First-principles data

When Ag2SiSe3 (space group Cmc2_1) is calculated with r2SCAN meta-GGA, the energy of formation is -0.32 eV per atom.
We ran r2SCAN meta-GGA on TiV2O7 (titanium vanadium oxide) (space group Pa-3) and found that its net moment is 0.00 μB per atom.
We ran HSE06 hybrid DFT on La2CoGaO6 (lanthanum cobalt gallium oxide) (space group R-3) and found that its highest vibration at Γ, without the longitudinal shift, in HSE06 is 745 cm⁻¹, its strength of the strongest infrared line in HSE06 is 1975 km/mol per formula unit, its strength per volume of all the infrared lines in HSE06 is 78.05 km/mol per Å³, its share of the strongest infrared line in the strength of all, in HSE06 is 22 % and its frequency of the strongest infrared line in HSE06 is 421 cm⁻¹.
We ran r2SCAN meta-GGA on 4H-ZnS (space group P63mc) and found that its density is 4.13 g/cm³, its energy above competing phases is -599 meV/atom and its cohesive energy is 3.18 eV/atom. In the lab, ZnS (phase not stated) shows a cohesive energy of 3.18 eV per atom (bulk 3D crystal). In the lab, ZnS (wurtzite, P63mc) shows a density of 4.0859 g/cm³ (298 K, X-ray diffraction).
When Ge3P4 (space group P-43m) is calculated with Boltzmann equation in the hybrid HSE06, the share of the lattice thermal conductivity that is tunnelling between modes at 300 K by the Boltzmann equation in HSE06 is 0.54 %, the ratio of the best direction's lattice thermal conductivity to the worst's at 300 K by the Boltzmann equation in HSE06 is 1.00, the lattice thermal conductivity in its worst direction at 300 K by the Boltzmann equation in HSE06 is 24.71 W/(m K), the mean width of the phonons, as a share of their frequency, at 300 K by the Boltzmann equation in HSE06 is 0.28 %, the mean lattice thermal conductivity at 300 K by the Boltzmann equation in HSE06 is 24.71 W/(m K) and the mean lattice thermal conductivity in HSE06 at 300 K in grains of 20 nm is 5.27 W/(m K).
When Bi24Nb2O41 (bismuth niobium oxide) (space group P222) is calculated with r2SCAN meta-GGA, the largest coupling of a shear thickness vibration is 3.7 %, the largest transverse coefficient e31,f of a clamped film is 1.44 C/m² and the largest harvesting figure e31,f²/ε is 3.2 GPa.
When Mg5Te4S (space group I-4m2) is calculated with HSE06 hybrid DFT, the calculated least direct gap is 3.06 eV and the calculated band gap with spin-orbit coupling is 2.78 eV.
We ran Meep, on PBEsol on Sc6As5Te (space group C2/m) (gap: HSE06, wavelength: 365, period: 100, width: 30, height: 150) and found that its wire-grid extinction ratio at 365 nm is 31.4 dB and its wire-grid transmittance at 365 nm is 65 %.
We ran r2SCAN meta-GGA on the (110) surface of Rh8Zn5B4 (space group Cmmm) and found that its surface energy is 1.86 J/m².
When the (211) face of SmPd2Ge (samarium palladium germanide) (space group Pnma) is calculated with r2SCAN meta-GGA, the surface energy is 1.25 J/m².
We ran r2SCAN meta-GGA on N-niobium pentoxide and found that its mean electron mass is 0.75 electron masses. In the lab, Nb2O5 (α) shows an electron mass of 4 m_e (oxygen-deficient, n-type, Seebeck effect).
When LaBiO4 (lanthanum bismuth oxide) (space group C2/c) is calculated with r2SCAN meta-GGA, the net moment is 0.00 μB per atom.
When the WC-type molybdenum monocarbide(10-10) surface is calculated with r2SCAN meta-GGA, the surface energy is 3.10 J/m².
We ran Boltzmann equation in r2SCAN on soluble anhydrite (calcium sulfate) (space group P6_222) and found that its share of the lattice thermal conductivity that is tunnelling between modes at 300 K by the Boltzmann equation in r2SCAN is 16.33 %, its ratio of the best direction's lattice thermal conductivity to the worst's at 300 K by the Boltzmann equation in r2SCAN is 1.51, its lattice thermal conductivity in its worst direction at 300 K by the Boltzmann equation in r2SCAN is 2.34 W/(m K), its mean width of the phonons, as a share of their frequency, at 300 K by the Boltzmann equation in r2SCAN is 3.01 % and its mean lattice thermal conductivity in r2SCAN at 300 K is 2.74 W/(m K). Experimentally, CaSO4 (anhydrite, Cmcm) has a thermal conductivity of 4.76 W/(m K) (polycrystal, 298 K).
When β-aluminum titanate is calculated with HSE06 hybrid DFT, the lattice thermal conductivity along b at 300 K by the Boltzmann equation in HSE06 is 12.59 W/(m K), the lattice thermal conductivity along c at 300 K by the Boltzmann equation in HSE06 is 11.34 W/(m K), the free path beyond which half of the heat is carried at 300 K by the Boltzmann equation in HSE06 is 99.4 nm, the mean lattice thermal conductivity with one isotope of each element at 300 K by the Boltzmann equation in HSE06 is 11.46 W/(m K), the share of the heat-carrying phonons' scattering that is by four-phonon collisions at 300 K by the Boltzmann equation in HSE06 is 9.7 % and the lattice thermal conductivity in its best direction at 300 K by the Boltzmann equation in HSE06 is 12.59 W/(m K). Experimentally, it has a thermal conductivity of 2 W/(m K) (tialite, ceramic, sintered at 1500 C, density only 2.9-3.0 g/cm3).
When CaCuGe2 (calcium copper germanide) (space group Cmcm) is calculated with r2SCAN meta-GGA, the density is 5.43 g/cm³, the energy above competing phases is 20 meV/atom, the cohesive energy is 3.88 eV/atom and the states at Fermi level is 0.27 per eV per atom.